Simulation summary

Compound; Symmetry; System; Method; Result
cesium-I; -; -; LDA; "density of states within about 0.2 eV of the Fermi level 1.272 states/eV per atom; mean Fermi velocity 5.318 10⁵ m/s"
Ga4NSb3; Amm2; on the lattice of In4NSb3; PBE; density of states within about 0.2 eV of the Fermi level 0.387 states/eV per atom
intermetallic Ni2CuIn; F-43m, No. 216; -; r2SCAN; "density of states within about 0.2 eV of the Fermi level 0.570 states/eV per atom; mean Fermi velocity 5.900 10⁵ m/s"
hafnium niobium carbide Hf3Nb3C4; P3m1, No. 156; -; PBE; density of states within about 0.2 eV of the Fermi level 0.490 states/eV per atom
chromium aluminum hafnium nitride CrAlHfN3; I4mm, No. 107; -; PBE; "density of states within about 0.2 eV of the Fermi level 0.171 states/eV per atom; spin polarisation near the Fermi level -42.70 %; largest spin moment on one atom 2.170 μB"
MnPtTe2; Pmma; +1% uniaxial strain along [100]; vdW-DF-cx; "density of states within about 0.2 eV of the Fermi level 0.666 states/eV per atom; spin polarisation near the Fermi level -17.00 %; largest spin moment on one atom 3.219 μB"
hafnium molybdenum silicide HfMoSi4; F222, No. 22; -; r2SCAN+rVV10; density of states within about 0.2 eV of the Fermi level 0.270 states/eV per atom
Pd2Te2SeS; Pm, No. 6; -; PW91; density of states within about 0.2 eV of the Fermi level 0.421 states/eV per atom